First-principles data

| Formula | Symmetry | System | Method | Remark | Result |
|---|---|---|---|---|---|
| Fr₂KInCl₆ | Fm3̄m, #225 | - | GGA-PBEsol | - | lowest optical phonon frequency at Γ (imaginary shown as negative) -25.69 cm-1; average electronic part of the relative permittivity 2.869; photon energy at which the absorption coefficient reaches 10 μm⁻¹ 4.567 eV; optical reflectance for 589 nm light 8.624 %; refractive index at 589 nm 1.831; absorption index k at 589 nm 0.000 |
| Fe₇Ni₂ | P3̄1m, #162 | - | MEAM (force field) | - | lowest optical phonon frequency at Γ (imaginary shown as negative) 97.23 cm-1 |
| ordered Cd₀.₅Hg₀.₅S₀.₅Se₀.₅ | P3m1, #156 | - | AM05 | - | lowest optical phonon frequency at Γ (imaginary shown as negative) 30.20 cm-1 |
| MgPt₆Ga | P4/mmm, #123 | - | GGA-PBEsol | - | lowest optical phonon frequency at Γ (imaginary shown as negative) 72.33 cm-1 |
| ordered Ba₀.₅Sr₀.₅Ge₂O₃ | Amm2, #38 | - | SevenNet-l3i5 (machine-learned potential) | - | lowest optical phonon frequency at Γ (imaginary shown as negative) 46.68 cm-1 |
| Fe₅PdPt₆ | Immm, #71 | - | EAM (force field) | - | lowest optical phonon frequency at Γ (imaginary shown as negative) 63.54 cm-1 |
| C10H16N2O2 | P-1 | - | r2SCAN+D3(BJ) | doubtful | lowest optical phonon frequency at Γ (imaginary shown as negative) 73.21 cm-1 |
| Co₂O₃ | Ia3̄, #206 | - | GGA-PBEsol | - | lowest optical phonon frequency at Γ (imaginary shown as negative) 197.9 cm-1 |
| Ca₃GeO₅ | P4̄3m, #215 | - | MACE-MPA-0 (machine-learned potential) | - | lowest optical phonon frequency at Γ (imaginary shown as negative) 121.9 cm-1 |
| C40 CrSi2 | P6222 | +1% uniaxial strain along [0001], other dimensions held | GGA-PBEsol | - | lowest optical phonon frequency at Γ (imaginary shown as negative) 204.2 cm-1 |
| Y₆IrS₁₂ | R3̄, #148 | - | MACE-MPA-0 (machine-learned potential) | - | lowest optical phonon frequency at Γ (imaginary shown as negative) 40.85 cm-1 |
| MnGe₄S₅ | I4, #79 | - | PET-OMat-S (machine-learned potential) | not the ground state | lowest optical phonon frequency at Γ (imaginary shown as negative) 59.62 cm-1 |
| Co3PdNi2 | P2/m | - | PET-OMat-S (machine-learned potential) | - | lowest optical phonon frequency at Γ (imaginary shown as negative) 98.76 cm-1 |
| Co3Au7 | C2/m | - | EAM (force field) | - | lowest optical phonon frequency at Γ (imaginary shown as negative) 42.38 cm-1 |
| Mg4TaAg5 | P4/mmm | - | PET-OMat-S (machine-learned potential) | - | lowest optical phonon frequency at Γ (imaginary shown as negative) 43.55 cm-1 |
| USnO₄ | I4₁/amd, #141 | - | GGA-PBEsol | - | lowest optical phonon frequency at Γ (imaginary shown as negative) -87.27 cm-1 |
| C₄H₆N₄O₄ | R3̄, #148 | at 4 GPa | MACE-MPA-0+D3(BJ) (machine-learned potential) | - | lowest optical phonon frequency at Γ (imaginary shown as negative) 47.95 cm-1 |
| AuInGa₄Se₈ | P4̄2m, #111 | - | PET-OMAD-S (machine-learned potential) | - | lowest optical phonon frequency at Γ (imaginary shown as negative) 29.28 cm-1 |
| ordered Al₀.₅In₀.₅SiTe₃ | P312, #149 | - | rev-vdW-DF2 | - | lowest optical phonon frequency at Γ (imaginary shown as negative) 44.39 cm-1 |
| Zn₃STe₂ | C222, #21 | - | GGA-PBEsol | - | lowest optical phonon frequency at Γ (imaginary shown as negative) 39.67 cm-1 |
| Ge₂SnC₂ | Ima2, #46 | - | PET-MAD-S 1.6 (machine-learned potential) | - | lowest optical phonon frequency at Γ (imaginary shown as negative) -26.52 cm-1 |
| Ca₆HfS₈ | Fm3̄m, #225 | - | GGA-PBEsol | - | lowest optical phonon frequency at Γ (imaginary shown as negative) 92.19 cm-1 |
| Co2Ti3Ge4 | C2/m | - | GGA-PBEsol | - | lowest optical phonon frequency at Γ (imaginary shown as negative) 76.48 cm-1 |
| RbKCdTe | F-43m | - | GGA-PBEsol | - | lowest optical phonon frequency at Γ (imaginary shown as negative) 43.02 cm-1; average electronic part of the relative permittivity 7.748; directionally averaged long-wavelength refractive index 2.784; optical anisotropy Δn (ne − no) 0.000 |